Simulation summary

a single Bi adatom on bare NiAl(110), unreacted with the surface
functional: RPBE
remark: the same calculation in r2SCAN+rVV10 missed its lab check
single-atom adsorption strength relative to the gas-phase atom (higher = more strongly bound): 2.71 eV

amorphous In-Ga-Zn-O (In:Ga:Zn = 1:1:4), O atom (bonded to 2 In and 2 Zn; 3.36 Å from the defect) at an O vacancy (charge +2; the missing O was bonded to 1 In and 2 Zn; nearest metals Zn at 1.9 Å, Zn at 2.2 Å, Zn at 2.6 Å, In at 3.0 Å and In at 3.4 Å)
functional: DFT (r2SCAN)
remark: such values missed their lab check; a learned potential made the glass
¹⁷O quadrupole coupling C_Q (eQV_zz/h): -2.37 MHz
quadrupolar asymmetry parameter ηQ: 0.79

elementary step CH₃CH₂OH* → CH₂CH₂OH* + H* on (CH₃)₃CN-covered Mo(110) with 2.9 preadsorbed (CH₃)₃CN per nm², A = 1.75 nm²
functional: r2SCAN+rVV10//rev-vdW-DF2
remark: not checked against measurements
reaction energy with each species adsorbed separately: -0.50 eV

gas-phase dissociation AlCl2(hmds) → AlCl(hmds) + Cl, hmds: bis(trimethylsilyl)amido
functional: ωB97M-V//ωB97X-D3(BJ)
remark: not checked against measurements
ΔE_diss(0 K): 5.24 eV

a-HfO₂/ML-WS₂, Hf atom (bonded to 5 O at 1.93 to 2.12 Å; 2.5 Å from the defect's centre; 2.0 Å into the amorphous HfO2 from the interface) at an O vacancy (charge +2; 2.1 Å into the amorphous HfO2 from the interface) in a stack
functional: HSE06 ΔSCF on HSE06+D3(BJ) geometries
remark: atoms' shifts narrowly missed their lab check; one small model of the interface; includes a wider rearrangement of the stack; the frozen core made Hf's shifts 21% too large in test molecules
Hf 4f core-level shift relative to the same atom in the defect-free structure: 0.47 eV

hydroxylated monoclinic HfO2(-111), with 2.3 terminal OH and 2.3 bridging OH per nm², surface Hf atom (bonded to 7 O, and to Br of the adsorbate; 2.2 Å below the adsorbate-free surface's top heavy atom; one of 2 alike) beside intact adsorbed SiBr4, coverage 0.76 per nm²
functional: r2SCAN ΔSCF on r2SCAN+rVV10 geometries
remark: its lab check passed, but had no case like this; partly dissociated, with a bond stretched by over 18%; at best metastable, as a reacted form is lower; less sure for a transition metal in a compound
EB(Hf 4f7/2) − EB(substrate Hf 4f7/2): 0.15 eV
Hf 4f7/2 BE shift from the substrate line (initial-state part only): 0.13 eV
ΔBE_final(Hf 4f7/2) vs. substrate peak: 0.02 eV

HfO₄Zr (space group Pc), complex of carbon incorporated on the oxygen sublattice and a hydrogen interstitial defect, 2Hf+1Zr-coordinated O site (mean 2.11 Å), net spin polarization 1 μB in the +2 charge state and 0 μB in the +1 charge state, +1 state taken in its metastable configuration
functional: HISS
remark: it has rearranged away from the named sites; one charge is never the lowest (negative U); such values missed their lab check
0 K emission peak width (FWHM) for capture of a CBM electron by the +2 charge state: 0.58 eV

wurtzite ZnO with S on 8.33% of the anion sites, stress-free, Zn48O44S4 cell
functional: hybrid DFT (HSE06)
remark: this method missed its lab check
computed bandgap (counting any defect levels): 2.47 eV

SiHI2 adsorbed on Si-terminated CoSi2(111) precovered with 2.7 Me-amd per nm², 1.49 nm² cell, Me-amd: N,N'-dimethylacetamidinate
functional: rev-vdW-DF2
remark: the layer rearranges into a higher form than its reference, and a lower one may exist; the layer has a lower arrangement that the search missed
nearest-neighbour Si_ads–Co_surf distance: 2.25 Å
d_min(Si_ads-Si_surf): 2.65 Å
largest I-Si bond length inside the adsorbate: 2.70 Å
Si-H bond length of the adsorbed species: 1.51 Å

β-N₄Si₃ (space group P6₃/m), cadmium incorporated on the silicon sublattice, charge -1, spin 1/2, about Cs symmetry, nucleus: Si with 4 N at 1.64 to 1.77 Å, 3.61 Å from the atom with the most spin, mean of 2 alike
functional: DD-PBE0 on HSE06 geometries
remark: the isotropic part lacks core polarization
²⁹Si Fermi contact term: 3.19 MHz
²⁹Si anisotropic hyperfine parameter b (with A∥ = a + 2b): -0.34 MHz

breaking of the Si–N bond by an aqueous H₂PO₄⁻ ion in a Si(OSiH₃)(NH₂)₂-NHSiH₃ cluster representing silicon oxynitride, extra explicit waters: 3, etchant: 1 M, mechanism: associative
functional: ωB97M-V/SMD//B3LYP-D4
remark: this method missed its lab check
Eel(product complex) − Eel(separated reactants): -79.6 kJ/mol

α-Ga₂O₃ (R-3c) doped with Sn on 1.56% of the Ga sites (6.5×10²⁰ cm⁻³), neutral dopants in a periodic supercell, undoped r2SCAN lattice parameters, without SOC
functional: TASK on r2SCAN geometries
remark: not checked against measurements
v_doped/v_undoped (band velocity at the Fermi surface, supercell folding corrected): 0.98
unfolded spectral weight at the Fermi level: 93 %
Sn character of the band at the Fermi surface: 4.7 %
pre-doping band weight on the replaced atom at EF: 0.9 %

initially bare TiN(100), after 5.6 exchanges per nm² of N for O, one impact of a neutral 25 eV Ar atom, incident along the normal, aimed at a point 0.1 Å from the highest Ti atom, on a line that passes 0.10 Å from Ti 0.2 Å below the top and 1.94 Å from N at the top, slab at 0 K, at the moment of the greatest force on the projectile
functional: r2SCAN molecular dynamics
remark: one trajectory, not a mean
force felt by the impacting particle: 54.3 eV/Å
projectile distance to the closest titanium atom: 1.52 Å
depth of the projectile relative to the highest host atom (positive below, negative above): -1.17 Å
projectile kinetic energy: 5.54 eV

gaseous RhF2(OH), name: difluoro(hydroxo)rhodium
functional: G0W0@ωB97X-D3(BJ)//ωB97X-D3(BJ)
remark: not checked against measurements
ionization energy of occupied level 7, counted from the highest, degenerate levels grouped: 12.3 eV
ionization energy of occupied level 8, counted from the highest, degenerate levels grouped: 13.6 eV
ionization energy of occupied level 9, counted from the highest, degenerate levels grouped: 14.3 eV
ionization energy of occupied level 10, counted from the highest, degenerate levels grouped: 14.4 eV
ionization energy of occupied level 11, counted from the highest, degenerate levels grouped: 14.9 eV
ionization energy of occupied level 12, counted from the highest, degenerate levels grouped: 14.9 eV

4H-SiC (space group P63mc), Sc on Si's site next to interstitial O, 4H polytype, charge 0, spin 1/2, on the quasi-cubic site of Si, about Cs symmetry, nucleus: O with 1 C at 1.36 Å, 1 Si at 1.66 Å and 1 Sc at 2.03 Å, part of the defect, 1.36 Å from the atom with the most spin
functional: hybrid DFT (HSE06)
integrated p spin density inside the atomic PAW sphere: 0.048 electrons

NNb₂ (space group P-31m), vacancy-mediated chromium diffusion, substitutional on the Nb site, paired with V_Nb
functional: RPBE on r2SCAN geometries
m_Cr, lowest-energy state: 1.80 Bohr magnetons

initially bare NiSi(010), in the setting Pnma, whose b is the shortest axis, after adsorbing 21.3 O per nm², 1.13 nm² cell
functional: RPBE//r2SCAN+rVV10
remark: a rebuilt layer, which a real surface needn't reach; the starting surface has a lower form
Φ: 5.22 eV
work function change upon surface modification: 0.68 eV

SnSSe (S-Sn-Se from the bottom) on ZrSe₂ bilayer sliding from AbC AcB to AbC BaC stacking, site letters run upward, cations lowercase and anions uppercase, layers constrained to equal in-plane lattice constants
functional: r2SCAN+rVV10
remark: not checked against measurements
interlayer binding energy per area in AbC AcB stacking: 16.48 meV/Å²
sliding barrier per cell (AbC AcB start): 20.81 meV per unit cell
sliding barrier per area out of AbC AcB stacking: 1.698 meV/Å²
sliding barrier per cell (AbC BaC start): 10.51 meV per unit cell
interlayer shear strength τs out of AbC AcB stacking: 368 MPa

(10-10)-oriented GaN whose outermost Ga atoms each carry one NH₂ and whose outermost N atoms each carry one H, O atom (in CO; bonded to C; accepting an H bond from N) of reacted CO (turned into CH2NO (with NH2 from the slab, on Ga)), coverage = 1.01/nm2
functional: r2SCAN on r2SCAN+rVV10 geometries
remark: other products may be lower
ground-state Bader charge of O: -1.21 e
O Bader charge (core-hole state, incl. hole charge): -0.71 e
ΔN_Bader of the adsorbate (core-hole state minus ground state, overestimates charge transfer): 0.52

A-La₂O₃, complex of silicon incorporated on the lanthanum sublattice and zirconium incorporated on the lanthanum sublattice, charge +1, spin 1/2, about Cs symmetry, nucleus: O with 1 Si at 1.65 Å, 1 Zr at 2.45 Å and 2 La at 2.62 Å, 2.45 Å from the atom with the most spin
functional: r2SCAN on HSE06 geometries
remark: this charge is never the stable one; in a test radical the isotropic part was over 25% off the all-electron value
isotropic hyperfine parameter a for ¹⁷O: -19.0 MHz
uniaxial hyperfine constant b of the oxygen-17 nucleus (A∥ = a + 2b): -1.37 MHz

pristine (0001) facet of Co, ordered monolayer of the alcohol C10H5F17O (R-OH → RO* + ½ H2, R = 1H,1H,2H,2H-perfluorodecyl)
functional: BEEF-vdW on rev-vdW-DF2 geometries
remark: this kind of calculation missed its lab check
surface density that minimises the energy per adsorbed molecule (2.72, 3.17 and 3.81 compared): 3.81 molecules/nm²

pristine Ir(111) slab, band of the symmetric C-H stretch of CH3 bonded to C (one mode per cell) at the reacting site after the step Ru(EtCp)2 → C14H17Ru* + H* (Ru(EtCp)2 dissociates at a C-H bond of an ethyl's CH3), simulation cell of 1.0 nm²
functional: r2SCAN+rVV10
remark: such values missed their lab check in r2SCAN+rVV10; the product may have lower forms
ω_harm: 2994 cm-1
ν_anh (Morse estimate): 2864 cm-1
harmonic wavenumber with deuterium substituted for hydrogen: 2150 cm-1

gaseous Mn(OH)(acac), name: (acetylacetonato)(hydroxo)manganese
functional: B2GP-PLYP-D3(BJ)//ωB97X-D3(BJ)
remark: not checked against measurements; spin-contaminated; an electronic state is unsure
vertical IE: 8.82 eV

electron-impact fragmentation of gas-phase CoCl₂(thf) into the CoCl(thf)⁺ cation and a neutral chlorine atom, e⁻ + CoCl₂(thf) → CoCl(thf)⁺ + Cl + 2 e⁻, thf: tetrahydrofuran
functional: PBE0-D3(BJ)//ωB97X-D3(BJ)
remark: not checked against measurements
thermodynamic threshold energy at 0 K: 10.67 eV